compound	case	functional	remark	molybdenum 3d5/2 electron binding energy below the Fermi level after calibration against a single experimental peak [eV]	ΔBE(Mo 3d5/2) vs. the substrate peak [eV]
O-covered Mo(110) (0.50 ML, threefold sites, 2×1)	surface Mo atom (bonded to O and 10 Mo, and to Ru of the adsorbate; 1.1 Å below the adsorbate-free surface's top heavy atom; one of 2 alike) beside reacted (benzene)(1,3-cyclohexadiene)ruthenium (split into C6H8Ru (on Mo and O) and C6H6 (with no bond to the surface)), adsorption density 0.89 nm⁻²	PBEsol ΔSCF on r²SCAN+rVV10 geometries	its lab check passed, but had no case like this; other products may be lower	228.05	0.15